DFT results

At the HSE06 level, neutral H$_{\mathrm{i}}$ in Cd$_{7}$HgSe$_{7}$Te (#8) (32-atom cell) shows a calculated largest spacing between adjacent energy levels near the Fermi level of 0.823 eV and a calculated occupied-unoccupied gap of 0.000 eV.

According to HISS+SOC, CuPbAsO$_{4}$(010) surface (#2) (11.4 Å film) has an EA of 3.26 eV.